Computed values

formula & space group & case & theory & result \\
\hline
CuGeSiP$_{3}$ & Cm & (010) face & GGA-PBEsol & surface energy 0.8 J/m² \\
ordered Mg$_{0.2}$Zn$_{0.8}$O & P3m1 & - & HSE & magnetic moment 0.0 μB per atom \\
BiLa$_{3}$O$_{6}$ & Cmcm & - & r²SCAN & shear modulus 37 GPa; Young's modulus 96 GPa \\
ZrOS & P213 & - & r²SCAN & formation energy -2.8 eV per atom \\